Computed values

With B2GP-PLYP-D3(BJ)//ωB97X-D3(BJ), we obtain for the gas-phase dissociative ionization e⁻ + SiMe(NHMe) → Si(NHMe) + CH3⁺ + 2 e⁻ (remark: not checked against measurements) an Eth (thermochemical, 0 K) of 12.80 eV.
Calculations on a Sn atom (in C4H12N2Sn, which has no bond to the surface; bonded to 2 N) of reacted Sn(NMe2)4 (split into C4H12N2Sn (with no bond to the surface), C2H6N (on Si) and C3H9N (with CH3 from the slab, with no bond to the surface)) on SiO₂(101) (α-cristobalite, OSiMe3: 2.4 nm⁻², OH: 2.4 nm⁻²) (θ = 0.61 nm⁻²) with r2SCAN ΔSCF on r2SCAN+rVV10 geometries (remark: not checked against measurements; one of several forms of this termination; other products may be lower) yield a core-level Sn 3d5/2 binding-energy shift (relative to Sn bonded to 4 N in gaseous Sn(NMe2)4) of -1.48 eV, an initial-state part of the Sn 3d5/2 shift (relative to Sn bonded to 4 N in gaseous Sn(NMe2)4) of -0.87 eV and a final-state (screening) part of the Sn 3d5/2 shift (relative to Sn bonded to 4 N in gaseous Sn(NMe2)4) of -0.61 eV.
With optB88-vdW//rev-vdW-DF2, we obtain for the reaction MoOCl3* + H* → MoOCl2* + HCl* on Mo(110) (remark: this method puts whole depositions too far uphill) a surface reaction energy ΔE, each adsorbate in its own cell of 2.07 eV.
With harmonic transition-state theory on optB88-vdW//rev-vdW-DF2, we obtain for the dissociation of adsorbed CH₃CCH into adsorbed CH₂CCH and H on Cu(111) (remark: the same calculation in rev-vdW-DF2 missed its lab check on barriers) a decadic logarithm of the forward rate coefficient in s⁻¹ at 200 °C of -1.5, a decadic logarithm of the forward rate coefficient in s⁻¹ at 300 °C of 1.0, a decadic logarithm of the forward rate coefficient in s⁻¹ at 400 °C of 2.7, a log10 of the reverse rate constant in s⁻¹ at 300 °C, per site at unit coverages of 6.7 and a base-10 logarithm of the reactive sticking coefficient at 300 °C of -5.2.
Calculations on an ordered substitutional alloy with Sn occupying 1/2 of the Ge sites in germanium (Fd3̄m) (electrically neutral F4̄3m cell of GeSn, tensile test along [111], fully relaxed apart from the imposed strain) with r2SCAN yield a transverse strain along [11̄0] at 1% tensile strain of -0.2 %, a transverse strain along [11̄0] at 2.5% tensile strain of -0.4 %, a transverse strain along [11̄0] at 5% tensile strain of -0.7 %, a transverse strain along [11̄0] at 7.5% tensile strain of -1.0 %, a transverse strain along [11̄0] at 10% tensile strain of -1.3 % and a transverse strain along [11̄0] at 12.5% tensile strain of -1.5 %.
Calculations on the gas-phase silylation reaction SiH₂Cl₂ + Si₂H₆ → SiH₃SiH₂Cl + SiH₃Cl with transition-state theory with Eckart tunneling on PBE0-D3(BJ)//ωB97X-D3(BJ) (remark: not checked against measurements) yield a log₁₀[k∞(100 °C)/(cm³ molec⁻¹ s⁻¹)] of -43.8, a log₁₀[k∞(200 °C)/(cm³ molec⁻¹ s⁻¹)] of -37.6, a log₁₀[k∞(300 °C)/(cm³ molec⁻¹ s⁻¹)] of -33.5 and a log₁₀[k∞(400 °C)/(cm³ molec⁻¹ s⁻¹)] of -30.6.
With LAK + Landauer transport, we obtain for the Σ49 (9-14)[11-2] symmetric tilt grain boundary in fcc Rh (remark: the same calculation in r2SCAN missed its lab check) a specific resistance of 0.405 fΩ m², a mean electron reflection probability of 49.0 % and a ballistic Landauer conductance per unit area of 1.210 ×10¹⁵ S/m².
Calculations on randomly placed Al vacancies in Al3Sc (Pm-3m) (5.8 per 100 lattice sites, or 8% of the Al sites) with r2SCAN on PBEsol geometries yield a DOS at EF of 0.35 states/(eV atom).
Calculations on a free-standing 1.13 nm thick (110) film of Al (Fm-3m) (8 atomic layers, 300 K, current along [001]) with PBEsol on rescaled r2SCAN geometries (remark: not checked against measurements) yield a conductance per unit width in the ballistic limit (Fermi energy shifted by -0.2 eV) of 18.6 G₀/nm, a conductance per unit width in the ballistic limit (Fermi energy shifted by -0.1 eV) of 19.2 G₀/nm, a conductance per unit width in the ballistic limit (Fermi energy shifted by +0.1 eV) of 18.7 G₀/nm and a conductance per unit width in the ballistic limit (Fermi energy shifted by +0.2 eV) of 18.2 G₀/nm.
With rev-vdW-DF2, we obtain for atomic H on the Ru/Si-terminated CsCl-type RuSi(110) surface (1.4 H atoms per nm², energetically preferred site) a frozen-host frequency of the lowest-lying of the three vibrational modes of the hydrogen atom of 288 cm^-1, a second lowest of the three H normal-mode frequencies in a rigid host of 450 cm^-1 and a vibrational wavenumber of H in the frozen host (highest of its three modes) of 1862 cm^-1.
With HSE06-D3//r2SCAN+rVV10, we obtain for Hf(NEt2)4 adsorbed on amorphous Al2O3 with 7.2 OH per nm² (coverage 0.45 per nm², intact) (remark: not checked against measurements; one small patch, and a learned potential made the glass; the surface is metastable, as it has a lower form; at best metastable, as a reacted form is lower in r2SCAN+rVV10) an adsorption energy E_ads (negative = exothermic) of -1.51 eV.
With rev-vdW-DF2, we obtain for the reaction Ru(tmm)(CO)2* → Ru(tmm)(CO)* + CO* on Ru(10-15) (tmm: trimethylenemethane) (remark: this method missed its lab check) an activation energy from the adsorbed reactant of 0.18 eV.
Calculations on wurtzite AlN alloyed with Sc at 16.7% of the cation sites ((0001) film, 0% biaxial strain, one Al₄₀Sc₈N₄₈ SQS, lowest-barrier unconstrained switching path found, 48 f.u.) with HSE06 on r2SCAN+rVV10 geometries yield a calculated electronic band gap (at the transition state) of 4.77 eV.
Calculations on vacancy-assisted Al migration in zirconium diboride (P6/mmm) (substitutional on the Zr site, paired with V_Zr) with r2SCAN (remark: not checked against measurements; activation energies built on it missed their lab check) yield a migration barrier within the (001) plane of 4.89 eV, an upper bound on the barrier to 3D long-range migration, Em of 8.29 eV and an E_saddle,max (solute hops) − E_min (solute–vacancy pair) of 0.98 eV.
With PBEsol ΔSCF on r2SCAN geometries, we obtain for Sn on La's site in hexagonal La2O3 (P-3m1) (charge -1, atom: O with 1 Sn at 2.19 Å and 3 La at 2.39 Å, 2.2 Å from the defect) (remark: such values missed their lab check) an O 1s BE shift referenced to the same crystallographic site in the pristine host of 0.02 eV and a ΔEB(O 1s) relative to the perfect-crystal O site average of 0.15 eV.
With ωB97M-V/SMD//B3LYP-D4, we obtain for the first intermediate in the aqueous cleavage of the Hf-O bond of HfF3-OSi(OH)3 (a cluster model of a silicate of Hf) by H3PO4 (3 further explicit waters, etchant at 1 mol/L, a path on which the metal first binds the new group; at this point: with the bond whole and a new group other than water on the metal) a Hf(central)–O(leaving) Wiberg index of 0.72, an IAO partial charge of the central Hf of 1.89 e and an IAO charge on the leaving O of -0.97 e.